Ag2InGa2Sn3 (C222)
functional: r²SCAN+SOC
DOS within ~0.4 eV of EF: 0.374 states/eV per atom

Sr2Ti2O5 (P4/mmm)
functional: r2SCAN
unit cell dimension a: 3.921 Å
lattice parameter c: 7.626 Å

InGa4Al (C2/m)
functional: PBEsol
frequency of the lowest Γ-point optical mode (negative values denote imaginary frequencies): 56.08 cm⁻¹

LiGeBiTe3(11-20) surface (P3m1), 8.5-Å-thick slab
functional: LDA
remark: doubtful: it includes the strain energy of another functional's geometry
surface energy per unit area: 0.43 J m-2